DFT results

| compound | case | method | remark | result |
|---|---|---|---|---|
| amorphous InGaO_x (In/Ga = 1/2) | Ga atom (bonded to 4 O; 3.60 Å from the defect) at an O vacancy holding one H (charge +1; as H on metal; the missing O was bonded to 1 In and 2 Ga; nearest metals Ga at 1.7 Å, In at 2.0 Å, Ga at 2.6 Å, Ga at 3.3 Å and In at 3.4 Å) | DFT (r2SCAN) | not checked against measurements; a learned potential made the glass; without the cell's charged background, about 0.2 eV higher per unit of positive charge; with the core hole its sign may differ | ΔEB(Ga 1s, initial state) with respect to the pristine-film Ga average 0.45 eV; Ga 1s binding energy shift in the initial-state approximation, relative to the same atom without the defect 0.06 eV |
| amorphous phase of In-Ga-Zn-O with 2:3:1 cation stoichiometry | O atom (bonded to 3 In; 1.49 Å from the defect) at interstitial H (charge +1; as a hydroxyl; nearest metals Ga at 2.3 Å, In at 2.6 Å, In at 2.7 Å, In at 2.9 Å and In at 2.9 Å) | DFT (r2SCAN) | not checked against measurements; a learned potential made the glass; without the cell's charged background, about 0.2 eV higher per unit of positive charge; with the core hole its sign may differ | ΔEB(O 1s, initial state) with respect to the pristine-film O average 0.09 eV; O 1s binding energy shift in the initial-state approximation, relative to the same atom without the defect 0.00 eV |